Q: What does r2SCAN+rVV10 give for NbPtSe2Te2 (P2/m) (remark: doubtful: it includes the strain energy of another functional's geometry)?
A: The E<sub>f</sub> is -0.44 eV/atom.

Q: What does DFT (PBEsol) give for trigonal Mo<sub>2</sub>HfN<sub>3</sub> (P-3m1, no. 164)?
A: The E<sub>f</sub> is -0.91 eV/atom.

Q: What does MACE-MPA-0 (machine-learned potential) give for monoclinic Cd<sub>2</sub>Si<sub>2</sub>As<sub>3</sub>I<sub>3</sub> (Cm, no. 8) (remark: doubtful: it includes the strain energy of another functional's geometry)?
A: The E<sub>f</sub> is -0.12 eV/atom.

Q: What does DFT (PBEsol) give for orthorhombic Si<sub>2</sub>Mo<sub>2</sub>CN (Cmmm, no. 65)?
A: The E<sub>f</sub> is 0.34 eV/atom.

Task: estimate the PW91 result for InTaCl8 (P2) (remark: doubtful: it includes the strain energy of another functional's geometry).
Answer: E<sub>f</sub> -1.27 eV/atom

Q: What does DFT (PBE) give for Mn2NiSn (Ama2)?
A: The E<sub>f</sub> is 0.03 eV/atom.

Q: What does rev-vdW-DF2 give for WPI (P-6m2)?
A: The E<sub>f</sub> is 0.24 eV/atom.

Q: What does r2SCAN meta-GGA give for Ge2Pb3C3Sn2 (R3m) (remark: doubtful: it includes the strain energy of another functional's geometry)?
A: The E<sub>f</sub> is 0.94 eV/atom.

Task: estimate the MACE-MPA-0 (machine-learned potential) result for orthorhombic Ga<sub>2</sub>La<sub>3</sub>Gd<sub>3</sub>O<sub>10</sub> (Fmm2, no. 42).
Answer: E<sub>f</sub> -2.86 eV/atom

Task: estimate the PET-OMAD-S (machine-learned potential) result for rhombohedral Ga<sub>2</sub>ZnRuSc<sub>4</sub> (R-3m, no. 166).
Answer: E<sub>f</sub> -0.59 eV/atom

Q: What does DFT (PBE) give for rhombohedral TiYO<sub>3</sub> (R-3c, no. 167) (remark: doubtful: it includes the strain energy of another functional's geometry)?
A: The E<sub>f</sub> is -3.14 eV/atom.

Q: What does MACE-MPA-0 (machine-learned potential) give for hexagonal CdSe (P6<sub>3</sub>mc, no. 186)?
A: The E<sub>f</sub> is -0.64 eV/atom.
In the lab, CdSe (α, P63mc) shows a formation enthalpy of -141.9 kJ/mol (298.15 K, from vapour pressure at 813-1013 K, Knudsen effusion).

Task: estimate the SevenNet-0+D3(BJ) (machine-learned potential) result for trigonal AlGa<sub>3</sub>In<sub>2</sub>Sb<sub>6</sub> (P3m1, no. 156).
Answer: E<sub>f</sub> -0.06 eV/atom

Task: estimate the DFT (PBE) result for tetragonal ordered Na<sub>2</sub>InSb<sub>0.5</sub>As<sub>0.5</sub> (P4/mmm, no. 123) (remark: doubtful: it includes the strain energy of another functional's geometry).
Answer: E<sub>f</sub> -0.18 eV/atom

Q: What does PET-OMat-S (machine-learned potential) give for orthorhombic Al<sub>7</sub>PAs<sub>6</sub> (Imm2, no. 44)?
A: The E<sub>f</sub> is -0.50 eV/atom.

Q: What does PET-OMAD-S (machine-learned potential) give for trigonal Ge<sub>5</sub>C<sub>7</sub> (P3m1, no. 156)?
A: The E<sub>f</sub> is 0.73 eV/atom.

Task: estimate the DFT-LDA result for tetragonal ZnCuO<sub>2</sub> (P4mm, no. 99).
Answer: E<sub>f</sub> -0.89 eV/atom

Task: estimate the DFT (PBE) result for CoAg (Pm-3m).
Answer: E<sub>f</sub> 0.55 eV/atom

Task: estimate the rSCAN result for AlBNP (P3m1).
Answer: E<sub>f</sub> -0.88 eV/atom

Q: What does PET-OMat-S (machine-learned potential) give for CuS (Cccm)?
A: The E<sub>f</sub> is -0.13 eV/atom.
Measurements on CuS (covellite, P63/mmc) find a formation enthalpy of -53.1 kJ/mol (298.15 K).

Task: estimate the DFT (PBE) result for PdNiB (Pmn21).
Answer: E<sub>f</sub> -0.16 eV/atom

Task: estimate the DFT (PBEsol) result for Sc2CdSe4 (Fd-3m).
Answer: E<sub>f</sub> -1.38 eV/atom

Q: What does TPSS give for rhombohedral RuTa (R-3m, no. 166) (remark: doubtful: it includes the strain energy of another functional's geometry)?
A: The E<sub>f</sub> is 0.02 eV/atom.

Task: estimate the PET-OMAD-S (machine-learned potential) result for In5Ga3N8 (P-4).
Answer: E<sub>f</sub> -0.21 eV/atom

Q: What does DFT (PBE) give for B20 MnSi (P213)?
A: The E<sub>f</sub> is -0.48 eV/atom.
Experimentally, it has a formation enthalpy of -58.8 kJ/mol (298 K).

Q: What does DFT-LDA give for monoclinic PtTaTe<sub>4</sub> (P2/m, no. 10) (remark: doubtful: it includes the strain energy of another functional's geometry)?
A: The E<sub>f</sub> is -0.23 eV/atom.

Task: estimate the LAK result for hexagonal NbLiF<sub>3</sub> (P6<sub>3</sub>/mmc, no. 194) (remark: doubtful: it includes the strain energy of another functional's geometry).
Answer: E<sub>f</sub> -2.39 eV/atom

Task: estimate the DFT (PBEsol) result for orthorhombic ZrSi<sub>3</sub>C<sub>2</sub>Ge<sub>2</sub> (Pmm2, no. 25).
Answer: E<sub>f</sub> 0.14 eV/atom

Q: What does PET-OMat-S (machine-learned potential) give for tetragonal LaNaAsI (P4/mmm, no. 123)?
A: The E<sub>f</sub> is -1.26 eV/atom.

Task: estimate the PW91 result for rhombohedral Sn<sub>3</sub>TiS<sub>8</sub> (R-3m, no. 166) (remark: doubtful: it includes the strain energy of another functional's geometry).
Answer: E<sub>f</sub> -0.57 eV/atom

Task: estimate the DFT (PBE) result for tetragonal Pd<sub>2</sub>Fe<sub>3</sub> (I4/mmm, no. 139) (remark: doubtful: it includes the strain energy of another functional's geometry).
Answer: E<sub>f</sub> -0.02 eV/atom

Q: What does PBE+U give for monoclinic VMn<sub>6</sub>TlO<sub>12</sub> (C2/m, no. 12)?
A: The E<sub>f</sub> is -1.88 eV/atom.